Calculated properties

| crystal | space group | case | theory | remark | result | measured |
|---|---|---|---|---|---|---|
| RhMo2V3 | P4/mmm, tetragonal | (110) facet, 6.4 Å film | LDA | doubtful: it includes the strain energy of another functional's geometry | surface energy 3.13 J/m² | - |
| Ga2In2S3Se3 | C2, monoclinic | neutral Se monovacancy (V_Se) (site 1 of 2), 30-atom cell | r²SCAN | - | mean outward NN displacement Δr around the defect 0.191 Å; maximum host-atom displacement 0.324 Å | - |
| AlHf4P | I422, tetragonal | (100) facet, 6.5 Å film | MS1 | doubtful: it includes the strain energy of another functional's geometry | surface energy 2.37 J/m² | - |
| ST12 Ge | - | Li at a substitutional site (Li_Ge) (site 1 of 2), 1 in 48 | GGA-PBEsol | - | substitution energy 1.02 eV | - |
| AgInTeSe | I212121 | - | PET-MAD-S 1.6+D3(BJ) (machine-learned potential) | - | elastic Debye temperature θD 157.7 K | - |
| β-TaNO | P21/c | Li substituting for Ta, 1 in 8 | DD-PBE0 | - | calculated largest gap near EF 2.587 eV; calculated energy of the lowest unoccupied state relative to the highest occupied state 2.587 eV | undoped TaNO (P21/c): band gap = 2.5 eV |
| Ni3Sn | I4/mmm | (100) surface, 3.8 Å film | r²SCAN | doubtful: the average over energy may be far from the value at the Fermi level itself, and can even change the other way | density of states N(E) averaged over approximately EF ± 0.2 eV 1.333 states/eV per atom | - |
| YbOBr | P4/nmm | sheet, 3 layers | HSE06+D3(BJ) | - | cleavage energy Ecl 0.53 J/m² | - |
| IrRu5V2 | Amm2, orthorhombic | neutral Ru-on-vanadium antisite (Ru_V) (site 2 of 2), 32-atom cell, from the pure elements | GGA-PBEsol | - | E_form 0.35 eV | - |
| TlCrOsO6 | P312 | (11-20) surface, 5.1 Å film | HISS | - | magnetic moment 0.11 μB/atom | - |
| Bi2Se3 | P-1, triclinic | neutral Se monovacancy (V_Se) (4-fold site), 30-atom cell, Bi-rich | SevenNet-l3i5 (machine-learned potential) | - | E_form 0.70 eV | - |
| ordered Sn0.25Ge0.75 | C2, monoclinic | - | PET-MAD-S 1.6 (machine-learned potential) | - | enthalpy of formation 0.03 eV atom⁻¹ | - |